Crystal; Symmetry; Case; Method; Remark; Result
tungsten molybdenum sulfide (WMoS4); -; sheet, +0.5% in-plane uniaxial strain perpendicular to the shortest lattice vector; CHGNet 0.3.0 (machine-learned potential); -; "elastic strain energy 0.120 meV/atom; uniaxial membrane stress (negative in compression) 0.270 N/m"
phenacite-type Ge3N4; -; (0001)-plane biaxial strain: +3%, cell clamped out of plane; PW91; doubtful; direction-averaged hole mass m_h (harmonic mean) 3.219 m_e
tungsten molybdenum telluride (WMoTe4); P-6m2; -; r²SCAN+rVV10; -; m_e* 0.46 m_e
tungsten carbide (W2C); Pbcn; uniaxial strain ∥ [001]: +1.6%; RPBE; -; N(E) within ~0.4 eV of E_F 0.468 states/eV per atom
NiClI; -; sheet, biaxially strained in plane by +0.5%; PBEsol; -; "mean NN distance 2.507 angstrom; thickness t measured between outermost atomic centres 2.755 angstrom; minimum distance from Cl to its nearest neighbors 2.439 angstrom; maximum distance from Cl to its first-shell neighbors 2.439 angstrom"
barium strontium hafnium oxide (BaSrHf2O6); P4/mmm; -; PET-MAD-S 1.6 (machine-learned potential); -; "Hill shear modulus 104.8 GPa; polycrystalline Young's modulus (Hill) 259.2 GPa; isotropic Poisson ratio (VRH) 0.237; speed of sound (longitudinal, polycrystalline) 6.200 km s⁻¹; transverse sound velocity v_t of the polycrystalline aggregate 3.642 km s⁻¹; elastic Debye temperature θ_D 495.8 K"
Nb4O5S5; P-1; -; LAK; doubtful; N(E) within ~0.4 eV of E_F 0.217 states/eV per atom
terbium nickel antimonide (TbNiSb); F-43m; -; LDA; -; ΔH_f -0.93 eV per atom